Calculated properties

Sb_Se (site 4 of 4) in HfZr₂TaSe₈ (space group C2/m, monoclinic) (sublattice concentration 1/16) was studied in rVV10, where its DOS within ~0.4 eV of EF equals 0.402 states/eV per atom. CaPtGa₂ (001) (space group Cmcm, orthorhombic) (thickness t = 10.4 Å) was studied in PET-OMAD-S (machine-learned potential), where its surface energy per unit area equals 1.10 J/m^2. Nb₂Sn₃ (110) (space group Cmce, orthorhombic) (thickness t = 11.2 Å) was studied in HSE03, where its DOS within ~0.2 eV of EF equals 0.434 states/eV per atom. Mg2Zn5Te7 (space group Imm2) was studied in r2SCAN meta-GGA, where its unit-cell parameter a equals 4.387 Å, its lattice parameter b equals 30.79 Å and its lattice parameter c equals 6.225 Å.